DFT results

compound	case	theory	remark	result
amorphous HfO2 with 6.7 OH per nm²	(dimethylamino)dimethyl(octyl)silane adsorbed, 2.39 nm² cell	transition-state theory on ωB97M-V//r2SCAN+rVV10	not checked against measurements; includes a rearrangement of the surface; one patch of a glass that a learned potential made	molecular desorption activation energy from the local Arrhenius slope at 250 °C 1.81 eV; log10(k_des/s⁻¹) for molecular desorption at 150 °C -1.3; log10(k_des/s⁻¹) for molecular desorption at 250 °C 2.9; log10(k_des/s⁻¹) for molecular desorption at 350 °C 5.7; log10(k_des/s⁻¹) for molecular desorption at 450 °C 7.6
amorphous WO3 with 4.1 OH per nm² (a model of tungsten's native oxide), carrying the product of O-H* + Ru(cymene)(chd) → O-Ru(chd)(cymene·H)*	reaction Ru(chd)(cymene·H)* + H2 → RuH(chd)* + cymene·H2 (with further changes of bonds), simulation cell cross-section 1.46 nm²	optB88-vdW//r2SCAN+rVV10	not checked against measurements; one patch of a glass that a learned potential made; other bonds change too	final-state energy with products adsorbed, relative to reactants at infinite separation -0.21 eV; energy of the separated products relative to the separated reactants 1.44 eV; reaction energy for desorption of the gaseous product 1.65 eV